perovskite BaTiO3:Na,Ta (2 Na_Ba + 2 Ta_Ti per 8 f.u.), one quasi-random realization, no residual stress; r2SCAN+rVV10 (remark: not checked against measurements); energy with respect to 0.75 BaTiO3 + 0.25 NaTaO3 in their perovskite phases: 100.1 meV per formula unit